Task: estimate the r2SCAN+rVV10 result for the etch step (*O)SiF3 + HF(g) + HF(g) → *OH + HF(g) + SiF4(g) (HF breaking the last Si-O back bond, with a second HF as the proton's relay; once the site has reacted with 2 HF) on non-crystalline SiO2 bearing 4.1 fluorine atoms per nm² (initial coordination shell of the reacting Si: 3 F at 1.56, 1.57 and 1.57 Å plus 1 O at 1.60 Å, scissile bond 1.60 Å, supercell area 1.45 nm²) (remark: one patch of a glass that a learned potential made; one site of one small amorphous model; the surface is metastable, as it has a lower form; charges from the smooth valence density).
Answer: Bader charge of the reacting O atom at the transition state -1.56 e and Bader charge of the reacting Si atom at the transition state 3.29 e